First-principles data

- ScCu4Zn (F-43m): r2SCAN density of states at the Fermi level 0.47 per eV per atom
- La₂NbO₅ (Pnma, orthorhombic): r2SCAN density of states at the Fermi level 0.17 per eV per atom
- Mg₄Cu₃Ag (P4/mmm, tetragonal): r2SCAN density of states at the Fermi level 0.29 per eV per atom
- YGa₂Sn (P4/mmm, tetragonal): r2SCAN density of states at the Fermi level 0.47 per eV per atom